Simulation summary

- Ga4AsN3 (P-43m, No. 215): r2SCAN meta-GGA atomic volume 14 Å^3/atom
- CoCuAl (I4mm), (110) surface, 8.0 Å film: DFT (PBEsol) density of states within about 0.2 eV of the Fermi energy 0.800 states/eV per atom
- TlBi2(11-20) surface (P6/mmm, No. 191), 11.5 Å thick: r2SCAN meta-GGA (remark: doubtful: it includes the strain energy of another functional's geometry) γ_surf 0.2 J m-2
- PbGeO4(010) surface (Cmmm, No. 65), 10.3 Å thick: revPBE+D3(BJ) (remark: doubtful: it includes the strain energy of another functional's geometry) γ_surf 1.1 J m-2
- LiAl, (110) thin film, thickness ≈ 11 Å, Zn substituted for the outermost Li: DFT (PBE) mean nearest-neighbor separation 2.725 Å, substituent–host nearest-neighbor distance in the film 2.751 Å
- Cd2ZnTe3 (Imm2, No. 44): HSE06@PBE calculated lowest direct band-gap energy E_dir 1.511 eV
- CsCl-type FeRh: DFT (PBEsol) lattice parameter a 2.963 Å; vs experimental value: a = 2.998 Å (cP2)
- MoSiO4 (Cmmm, No. 65), F substituting for O (next to 1 Si), 12.5% F substitution: DFT (PBEsol) (remark: doubtful: the cells may differ in a second way, such as a distortion that only some of them made, so their differences needn't come from the stated change) density of states within about 0.4 eV of the Fermi energy 0.234 states/eV per atom